We ran DFT (r2SCAN) on Sr2Sb2O2S3 (C2/m, monoclinic) and found that its effective mass of holes at 14° to the bc-plane normal is 0.28 mₑ, its hole effective mass along [010] is 0.69 mₑ and its m_h* (14° from c) is 2.8 mₑ. We ran r2SCAN+rVV10 on BiSbCl (C2/m, monoclinic) and found that its hole effective mass along [010] is 0.12 mₑ, its m*_h (∥ [10−1]) is 0.60 mₑ and its hole eff. mass (17° from [101]) is 1.2 mₑ. We ran r2SCAN+rVV10 on Ca2Al(OH)6I·2H2O (P1, triclinic) and found that its m_h* (3° from a) is 4.1 mₑ, its hole mass 14° off the (010) normal is 14 mₑ and its hole effective mass at 5 degrees from the direction perpendicular to the ab plane is 37 mₑ. We ran DFT (r2SCAN) on TbCuW2O8 (P-1, triclinic) and found that its hole eff. mass (5° from [110]) is 8.2 mₑ, its hole effective mass at 14 degrees from the direction perpendicular to the ab plane is 23 mₑ and its hole eff. mass (14° from [1−10]) is 32 mₑ. When La3AgGeSe7 (P63, hexagonal) is calculated with r2SCAN+rVV10, the hole effective mass m_h* in the (001) plane is 1.0 mₑ and the hole effective mass along [001] is 2.6 mₑ. When FeInF6 (P-31c) is calculated with r2SCAN+U, the hole effective mass m_h* in the (001) plane is 14 mₑ. When Rb3TlNp3S8 (R-3m) is calculated with r2SCAN+rVV10, the hole effective mass m_h* in the (001) plane is 1.0 mₑ and the hole effective mass along [001] is 22 mₑ. When CaMgGeCl6 (P42nm, tetragonal) is calculated with r2SCAN+rVV10, the hole effective mass m_h* in the (001) plane is 1.2 mₑ and the hole effective mass along [001] is 25 mₑ. When CdVO3 (Pnma, orthorhombic) is calculated with r2SCAN+U, the hole effective mass along [010] is 1.4 mₑ, the hole effective mass along [001] is 3.3 mₑ and the hole effective mass along [100] is 7.2 mₑ. We ran r2SCAN+rVV10 on LiAgMgBr4 (Imma, orthorhombic) and found that its hole effective mass along [010] is 0.90 mₑ, its hole effective mass along [001] is 1.9 mₑ and its hole effective mass along [100] is 4.0 mₑ. We ran r2SCAN+rVV10 on C17H16N4S (P-1, triclinic) and found that its m_h* (19° from c) is 4.5 mₑ, its effective mass of holes at 20° to the bc-plane normal is 16 mₑ and its m_h* (13° from b) is 18 mₑ. We ran r2SCAN+U on NiAu2F8 (P21/c, monoclinic) and found that its hole effective mass along [010] is 2.5 mₑ, its m_h* (28° from a) is 8.7 mₑ and its hole effective mass at 28 degrees from the direction perpendicular to the ab plane is 24 mₑ.